Relaxed structures from a DFT study of Au on Ga's site at the Ga core of the Lomer edge dislocation in GaAs (F-43m)

They can include metastable forms and reference structures, such as a clean host or a free molecule. Learned potentials proposed many of the starting structures, and made any amorphous part.

The defect in the dipole's cell (As280AuGa279), relaxed in r2SCAN:
560
Lattice="19.9079 -20.1493 -2.0116 19.9108 20.1493 1.9971 0 0 16.0337" pbc="T T T"
Ga 19.952 -18.009 -0.006
As 22.046 -16.572 -0.011
As 18.071 -16.52 -0.011
Ga 20.443 -12.261 -0.012
Ga 24.433 -12.289 -0.011
Ga 16.551 -12.157 -0.014
Ga 12.628 -11.98 -0.007
As 26.512 -10.886 -0.01
As 18.534 -10.765 -0.011
As 22.453 -10.819 -0.011
As 10.613 -10.673 -0.005
As 14.642 -10.689 -0.011
Ga 8.625 -6.67 -0.004
Ga 12.597 -6.678 -0.005
Ga 16.497 -6.569 -0.007
Ga 20.366 -6.481 -0.009
Ga 24.375 -6.472 -0.01
Ga 28.465 -6.379 -0.01
Ga 32.578 -6.379 -0.01
As 10.613 -5.365 -0.003
As 6.72 -5.214 -0.005
As 14.503 -5.228 -0.005
As 18.354 -5.042 -0.007
As 22.315 -5.031 -0.009
As 26.352 -4.977 -0.01
As 34.685 -4.981 -0.01
As 30.519 -4.856 -0.011
Ga 9.398 -1.234 0
Ga 11.833 -1.236 -0.004
Ga 1.533 -0.79 0.005
Ga 5.55 -0.81 -0.002
Ga 15.678 -0.822 -0.005
Ga 19.691 -0.744 -0.007
Ga 23.725 -0.699 -0.008
Ga 37.318 -0.707 -0.018
Ga 27.814 -0.621 -0.01
Ga 33.224 -0.625 -0.012
As 19.552 -19.406 1.995
Ga 18.291 -15.101 1.994
Ga 22.262 -15.149 1.994
As 20.33 -13.682 1.994
As 24.348 -13.742 1.994
As 16.474 -13.525 1.996
Ga 18.531 -9.371 1.996
Ga 22.453 -9.374 1.994
Ga 26.498 -9.396 1.994
Ga 30.527 -9.397 1.993
Ga 10.612 -9.33 1.999
Ga 14.631 -9.345 1.997
As 8.602 -8.013 2
As 12.627 -8.024 1.998
As 16.579 -7.941 1.997
As 20.469 -7.907 1.996
As 24.461 -7.933 1.994
As 28.509 -7.877 1.993
Ga 10.615 -4.03 2
Ga 6.84 -3.857 2.002
Ga 14.387 -3.865 1.998
Ga 18.16 -3.628 1.997
Ga 22.128 -3.599 1.996
Ga 26.217 -3.521 1.994
Ga 34.826 -3.523 1.992
Ga 30.521 -3.363 1.993
As 8.791 -2.512 2.002
As 12.44 -2.515 1.999
As 5.115 -2.209 2
As 16.111 -2.215 1.999
As 20.047 -2.15 1.997
As 24.055 -2.119 1.996
As 36.986 -2.121 1.991
As 28.219 -2.024 1.994
As 32.822 -2.026 1.993
Ga 8.184 1.911 2.001
Ga 13.049 1.912 1.999
Ga 4.056 2.087 1.993
Ga 17.179 2.098 1.997
Ga 21.19 2.146 1.997
Ga 25.126 2.207 1.996
Ga 35.919 2.201 1.989
Ga 28.788 2.682 1.994
Ga 32.254 2.681 1.994
As 10.62 3.108 2.001
As 6.243 3.469 2
As 14.993 3.467 1.999
As 19.097 3.585 1.998
As 23.066 3.638 1.997
As 26.766 3.934 1.995
As 34.279 3.929 1.992
As 30.521 4.279 1.994
Ga 8.609 7.726 2.006
Ga 12.636 7.721 2.001
Ga 16.71 7.867 1.999
Ga 20.701 7.904 1.997
Ga 24.592 8.012 1.995
Ga 28.505 8.175 1.993
As 10.621 9.249 2.003
As 14.63 9.266 1.999
As 18.687 9.34 1.998
As 22.607 9.402 1.995
As 26.498 9.477 1.993
Ga 24.629 13.607 1.988
Ga 16.753 13.669 2.007
Ga 20.767 13.684 1.999
As 18.8 15.106 2.013
As 22.769 15.141 1.983
Ga 19.951 -18.006 3.995
As 22.045 -16.571 3.998
As 18.07 -16.518 3.998
Ga 20.443 -12.261 4.001
Ga 24.433 -12.289 3.999
Ga 16.549 -12.155 4.006
Ga 12.627 -11.98 4.005
As 26.511 -10.886 3.997
As 18.533 -10.765 4.003
As 22.453 -10.819 3.999
As 10.611 -10.672 4.005
As 14.641 -10.688 4.006
Ga 8.629 -6.672 4.006
Ga 12.6 -6.679 4.002
Ga 16.498 -6.57 4.001
Ga 20.366 -6.481 4
Ga 24.375 -6.472 3.998
Ga 28.465 -6.38 3.997
Ga 32.58 -6.379 3.997
As 10.616 -5.365 4.003
As 6.724 -5.219 4.006
As 14.504 -5.228 4.002
As 18.354 -5.042 4.001
As 22.316 -5.031 4
As 26.353 -4.977 3.998
As 34.689 -4.977 3.996
As 30.521 -4.856 3.997
Ga 9.398 -1.236 4.007
Ga 11.833 -1.237 4.001
Ga 5.548 -0.822 4.006
Ga 15.677 -0.822 4.003
Ga 1.539 -0.743 4.009
Ga 19.69 -0.744 4.001
Ga 23.725 -0.699 4
Ga 37.321 -0.702 3.994
Ga 27.814 -0.622 3.998
Ga 33.227 -0.623 3.996
As 7.748 0.53 4.005
As 13.482 0.529 4.003
As 3.675 0.697 4.007
As 17.554 0.694 4.001
As 21.584 0.744 4.001
As 25.619 0.818 4
As 35.425 0.815 3.994
As 29.277 1.344 3.998
As 31.765 1.344 3.997
Ga 10.619 4.635 4.004
Ga 6.407 4.907 4.005
Ga 14.831 4.91 4.003
Ga 18.884 5.009 4.002
Ga 22.848 5.056 4.001
Ga 26.675 5.309 3.999
Ga 34.368 5.303 3.996
Ga 30.52 5.581 3.998
As 8.584 6.215 4.005
As 12.653 6.214 4.003
As 16.795 6.412 4.003
As 20.812 6.479 4.002
As 24.662 6.635 4
As 28.51 6.843 3.999
As 32.532 6.837 3.996
Ga 14.637 10.75 4.006
Ga 18.685 10.784 4.003
Ga 22.608 10.795 4.001
Ga 26.506 10.826 3.996
As 16.668 12.21 4.008
As 24.555 12.23 3.995
As 12.629 12.275 4.005
As 20.668 12.254 4.002
Ga 19.003 16.544 4.008
Ga 22.973 16.53 4.002
As 21.079 17.996 4.025
As 19.556 -19.417 5.988
Ga 22.264 -15.157 6.008
Ga 18.303 -15.12 6.011
As 20.332 -13.686 6.007
As 24.351 -13.743 6.002
As 16.483 -13.538 6.015
Ga 18.531 -9.368 6.006
Ga 22.454 -9.373 6.004
Ga 26.499 -9.397 6.002
Ga 30.525 -9.4 5.999
Ga 10.611 -9.329 6.01
Ga 14.628 -9.338 6.008
As 8.601 -8.012 6.011
As 12.623 -8.019 6.008
As 16.579 -7.939 6.006
As 20.47 -7.905 6.005
As 24.462 -7.933 6.003
As 28.509 -7.877 6.001
Ga 10.615 -4.03 6.007
Ga 6.841 -3.857 6.011
Ga 14.387 -3.865 6.006
Ga 18.16 -3.628 6.005
Ga 22.128 -3.599 6.004
Ga 26.217 -3.521 6.002
Ga 34.826 -3.523 6.001
Ga 30.521 -3.363 6.001
As 8.791 -2.511 6.011
As 12.44 -2.515 6.005
As 5.116 -2.208 6.014
As 16.11 -2.216 6.006
As 20.047 -2.15 6.005
As 24.055 -2.119 6.004
As 36.986 -2.12 5.998
As 28.219 -2.024 6.002
As 32.822 -2.026 5.999
Ga 8.184 1.911 6.009
Ga 13.049 1.912 6.007
Ga 4.055 2.088 6.021
Ga 17.179 2.098 6.005
Ga 21.19 2.146 6.005
Ga 25.126 2.207 6.004
Ga 35.919 2.201 5.998
Ga 28.788 2.682 6.002
Ga 32.254 2.681 6.001
As 10.62 3.109 6.007
As 6.243 3.469 6.01
As 14.993 3.467 6.007
As 19.097 3.585 6.006
As 23.066 3.638 6.005
As 26.766 3.935 6.003
As 34.279 3.93 6
As 30.521 4.28 6.002
Ga 8.609 7.726 6.003
Ga 12.634 7.717 6.007
Ga 16.71 7.865 6.007
Ga 20.701 7.903 6.006
Ga 24.593 8.012 6.005
Ga 28.503 8.179 6.004
As 10.621 9.248 6.006
As 14.627 9.259 6.008
As 18.688 9.338 6.008
As 22.608 9.401 6.006
As 26.495 9.483 6.006
Ga 24.641 13.591 6.006
Ga 16.756 13.673 6.008
Ga 20.769 13.675 6.007
As 18.811 15.113 6.007
As 22.783 15.113 6.008
Ga 19.987 -18.058 8.005
As 18.09 -16.554 8.021
As 22.066 -16.591 8.008
Ga 20.443 -12.261 8.01
Ga 24.435 -12.291 8.007
Ga 16.55 -12.152 8.013
Ga 12.628 -11.98 8.013
As 26.512 -10.886 8.006
As 18.534 -10.763 8.011
As 22.454 -10.821 8.007
As 10.612 -10.672 8.014
As 14.64 -10.686 8.012
Ga 8.625 -6.67 8.016
Ga 12.596 -6.675 8.012
Ga 16.498 -6.568 8.009
Ga 20.367 -6.48 8.008
Ga 24.376 -6.472 8.007
Ga 28.465 -6.38 8.005
Ga 32.577 -6.381 8.003
As 10.611 -5.362 8.012
As 6.719 -5.213 8.018
As 14.504 -5.228 8.01
As 18.354 -5.041 8.009
As 22.316 -5.03 8.008
As 26.353 -4.977 8.006
As 34.684 -4.982 8.002
As 30.519 -4.857 8.005
Ga 9.399 -1.234 8.015
Ga 11.834 -1.237 8.007
Ga 1.532 -0.783 8.012
Ga 5.55 -0.808 8.016
Ga 15.678 -0.822 8.01
Ga 19.691 -0.744 8.009
Ga 23.725 -0.699 8.008
Ga 37.317 -0.706 8.005
Ga 27.814 -0.622 8.007
Ga 33.224 -0.625 8.005
As 7.755 0.536 8.016
As 13.483 0.529 8.01
As 3.669 0.7 8.03
As 17.555 0.694 8.009
As 21.584 0.744 8.009
As 25.619 0.817 8.008
As 35.423 0.812 8.001
As 29.277 1.344 8.006
As 31.765 1.343 8.004
Ga 10.627 4.64 8.008
Ga 6.429 4.93 8
Ga 14.834 4.91 8.011
Ga 18.885 5.009 8.011
Ga 22.849 5.055 8.01
Ga 26.676 5.308 8.008
Ga 34.371 5.3 8.006
Ga 30.522 5.579 8.006
As 8.599 6.229 8.005
As 12.657 6.216 8.012
As 16.796 6.413 8.012
As 20.813 6.479 8.011
As 24.662 6.634 8.009
As 28.512 6.841 8.008
As 32.535 6.835 8.006
Ga 14.637 10.749 8.01
Ga 18.685 10.784 8.012
Ga 22.608 10.795 8.011
Ga 26.505 10.827 8.014
As 16.668 12.21 8.008
As 24.553 12.233 8.018
As 12.628 12.273 8.011
As 20.668 12.254 8.013
Ga 19.003 16.545 8.007
Ga 22.974 16.531 8.013
As 21.079 17.997 7.989
As 19.532 -19.463 10.007
Ga 22.265 -15.163 10.011
Ga 18.303 -15.118 10.012
As 20.335 -13.689 10.012
As 24.352 -13.747 10.011
As 16.483 -13.537 10.014
Ga 18.531 -9.366 10.013
Ga 22.454 -9.373 10.011
Ga 26.501 -9.397 10.01
Ga 30.527 -9.399 10.01
Ga 10.611 -9.329 10.018
Ga 14.628 -9.337 10.015
As 8.6 -8.012 10.019
As 12.623 -8.018 10.016
As 16.579 -7.937 10.014
As 20.471 -7.905 10.013
As 24.463 -7.933 10.011
As 28.51 -7.876 10.01
Ga 10.611 -4.029 10.017
Ga 14.389 -3.865 10.013
Ga 6.834 -3.85 10.022
Ga 18.16 -3.627 10.014
Ga 22.128 -3.598 10.012
Ga 26.217 -3.521 10.011
Ga 34.818 -3.528 10.005
Ga 30.519 -3.363 10.009
As 8.789 -2.506 10.021
As 12.44 -2.518 10.01
As 5.117 -2.186 10.028
As 16.111 -2.215 10.015
As 20.048 -2.15 10.014
As 24.055 -2.119 10.012
As 36.974 -2.14 9.998
As 28.218 -2.024 10.011
As 32.815 -2.03 10.007
Ga 8.215 1.926 10.012
Ga 13.054 1.911 10.014
Ga 4.14 2.129 10.013
Ga 17.181 2.098 10.014
Ga 21.191 2.146 10.013
Ga 25.126 2.206 10.013
Ga 35.921 2.19 10.009
Ga 28.789 2.683 10.01
Ga 32.257 2.678 10.01
As 10.633 3.117 10.014
As 6.293 3.505 10.001
As 14.996 3.467 10.016
As 19.098 3.585 10.015
As 23.066 3.638 10.014
As 26.767 3.934 10.011
As 34.284 3.925 10.01
As 30.525 4.278 10.01
Ga 8.61 7.726 10.015
Ga 12.637 7.72 10.016
Ga 16.711 7.867 10.016
Ga 20.701 7.903 10.015
Ga 24.592 8.012 10.014
Ga 28.505 8.175 10.013
As 10.622 9.248 10.016
As 14.63 9.265 10.017
As 18.687 9.339 10.017
As 22.607 9.402 10.016
As 26.497 9.477 10.016
Ga 24.628 13.61 10.026
Ga 16.752 13.669 10.01
Ga 20.767 13.685 10.016
As 18.8 15.107 10.003
As 22.767 15.147 10.035
Ga 19.992 -18.064 12.017
As 18.092 -16.56 11.998
As 22.067 -16.593 12.011
Ga 20.443 -12.261 12.014
Ga 24.436 -12.291 12.014
Ga 16.55 -12.153 12.015
Ga 12.629 -11.98 12.02
As 26.513 -10.886 12.015
As 18.534 -10.763 12.016
As 22.455 -10.82 12.014
As 10.612 -10.673 12.021
As 14.64 -10.686 12.017
Ga 8.625 -6.669 12.023
Ga 12.596 -6.674 12.02
Ga 16.497 -6.567 12.018
Ga 20.367 -6.48 12.016
Ga 24.376 -6.472 12.015
Ga 28.466 -6.379 12.014
Ga 32.58 -6.379 12.014
As 10.611 -5.362 12.021
As 6.718 -5.213 12.024
As 14.503 -5.226 12.019
As 18.354 -5.041 12.018
As 22.316 -5.03 12.017
As 26.353 -4.977 12.015
As 34.686 -4.978 12.013
As 30.52 -4.856 12.014
Ga 9.412 -1.243 12.026
Ga 11.848 -1.249 12.019
Ga 5.6 -0.792 12.026
Ga 15.68 -0.823 12.02
Ga 19.691 -0.744 12.018
Ga 23.725 -0.699 12.017
Ga 37.302 -0.742 12.01
Au 1.748 -0.607 12.026
Ga 27.814 -0.622 12.015
Ga 33.22 -0.631 12.012
As 13.484 0.529 12.02
As 7.799 0.552 12.023
As 17.556 0.694 12.018
As 21.585 0.744 12.018
As 3.788 0.803 12.022
As 25.619 0.817 12.017
As 35.423 0.803 12.011
As 29.277 1.344 12.014
As 31.765 1.34 12.014
Ga 10.628 4.641 12.021
Ga 6.429 4.925 12.022
Ga 14.835 4.911 12.02
Ga 18.885 5.009 12.019
Ga 22.849 5.055 12.018
Ga 26.676 5.307 12.016
Ga 34.371 5.299 12.013
Ga 30.523 5.578 12.014
As 8.599 6.228 12.022
As 12.658 6.217 12.021
As 16.797 6.413 12.02
As 20.813 6.479 12.019
As 24.662 6.633 12.018
As 28.513 6.839 12.016
As 32.535 6.834 12.013
Ga 14.642 10.756 12.022
Ga 18.685 10.789 12.02
Ga 22.603 10.8 12.019
Ga 26.505 10.827 12.019
As 16.673 12.221 12.023
As 24.553 12.231 12.023
As 12.629 12.275 12.021
As 20.665 12.261 12.022
Ga 19.019 16.551 11.99
Ga 22.941 16.602 12.045
As 21.014 18.056 12.024
As 19.559 -19.421 14.034
Ga 22.265 -15.158 14.014
Ga 18.305 -15.124 14.01
As 20.333 -13.688 14.015
As 24.352 -13.744 14.019
As 16.485 -13.541 14.011
Ga 18.531 -9.367 14.02
Ga 22.454 -9.373 14.018
Ga 26.5 -9.396 14.019
Ga 30.527 -9.399 14.02
Ga 10.611 -9.329 14.024
Ga 14.628 -9.338 14.021
As 8.601 -8.012 14.026
As 12.624 -8.019 14.023
As 16.579 -7.938 14.022
As 20.47 -7.905 14.02
As 24.462 -7.933 14.019
As 28.509 -7.876 14.019
Ga 10.61 -4.031 14.027
Ga 14.389 -3.865 14.024
Ga 6.832 -3.849 14.026
Ga 18.16 -3.628 14.022
Ga 22.128 -3.599 14.021
Ga 26.217 -3.521 14.019
Ga 34.82 -3.526 14.02
Ga 30.519 -3.363 14.019
As 8.789 -2.508 14.028
As 12.438 -2.519 14.03
As 5.114 -2.188 14.02
As 16.111 -2.215 14.024
As 20.047 -2.15 14.022
As 24.055 -2.119 14.021
As 36.977 -2.141 14.024
As 28.218 -2.024 14.02
As 32.816 -2.029 14.019
Ga 8.217 1.926 14.033
Ga 13.054 1.912 14.025
Ga 4.141 2.127 14.036
Ga 17.181 2.098 14.023
Ga 21.19 2.146 14.022
Ga 25.126 2.206 14.021
Ga 35.921 2.188 14.013
Ga 28.79 2.682 14.019
Ga 32.258 2.677 14.018
As 10.634 3.118 14.029
As 6.294 3.504 14.042
As 14.996 3.468 14.024
As 19.098 3.585 14.023
As 23.066 3.638 14.022
As 26.767 3.934 14.02
As 34.284 3.924 14.015
As 30.526 4.277 14.018
Ga 8.61 7.726 14.029
Ga 12.637 7.721 14.026
Ga 16.711 7.868 14.024
Ga 20.7 7.904 14.023
Ga 24.591 8.012 14.021
Ga 28.505 8.175 14.02
As 10.622 9.249 14.027
As 14.631 9.266 14.025
As 18.687 9.341 14.024
As 22.606 9.403 14.022
As 26.497 9.477 14.021
Ga 24.624 13.613 14.023
Ga 16.77 13.689 14.025
Ga 20.759 13.696 14.024
As 18.812 15.143 14.024
As 22.766 15.147 14.025
As 7.754 0.536 16.028
As 13.483 0.529 16.029
As 3.668 0.697 16.018
As 17.555 0.694 16.027
As 21.584 0.744 16.026
As 25.619 0.817 16.026
As 35.424 0.811 16.021
As 29.277 1.344 16.023
As 31.765 1.343 16.024
Ga 10.627 4.64 16.035
Ga 6.429 4.929 16.044
Ga 14.834 4.911 16.029
Ga 18.885 5.009 16.027
Ga 22.848 5.055 16.026
Ga 26.676 5.308 16.024
Ga 34.372 5.298 16.019
Ga 30.523 5.578 16.022
As 8.599 6.229 16.038
As 12.658 6.217 16.031
As 16.797 6.413 16.028
As 20.812 6.479 16.027
As 24.662 6.634 16.025
As 28.513 6.839 16.023
As 32.536 6.834 16.02
Ga 14.642 10.757 16.028
Ga 18.685 10.789 16.028
Ga 22.603 10.8 16.025
Ga 26.505 10.827 16.023
As 16.673 12.222 16.027
As 24.554 12.231 16.022
As 12.629 12.275 16.03
As 20.665 12.261 16.025
Ga 22.939 16.597 16.01
As 21.016 18.052 16.02
Ga 19.023 16.55 16.06
